Computed values

r2SCAN ΔSCF on r2SCAN+rVV10 geometries predicts that a surface Co atom (bonded to 9 Co, and to Cl of the adsorbate; level with the adsorbate-free surface's top heavy atom; one of 3 alike) beside reacted MoO2Cl2 (split into ClMoO2 (on Co) and Cl (on Co)) on bare Co(0001) (coverage 1.19 per nm²) (remark: its lab check passed, but had no case like this; other products may be lower; about the mean of a spin-split line) has a Co 2p3/2 BE shift from the substrate signal of -0.15 eV, a Co 2p3/2 XPS shift due to initial-state effects, measured from the substrate's own peak of -0.13 eV and a Co 2p3/2 XPS shift due to final-state effects, measured from the substrate's own peak of -0.02 eV.

r2SCAN ΔSCF on r2SCAN+rVV10 geometries gives a surface Co atom (bonded to 7 Si, and to Ge of the adsorbate; 0.4 Å below the adsorbate-free surface's top heavy atom) beside reacted GeCl4 (split into Cl3Ge (on Co and Si) and Cl (on Co and Si)) on pristine CoSi2(111) terminated by a complete Si–Co–Si triple layer (coverage 0.91 per nm²) (remark: its lab check passed, but had no case like this; other products may be lower) a Co 2p3/2 BE shift from the substrate signal of 0.17 eV, a Co 2p3/2 XPS shift due to initial-state effects, measured from the substrate's own peak of 0.29 eV and a Co 2p3/2 XPS shift due to final-state effects, measured from the substrate's own peak of -0.12 eV.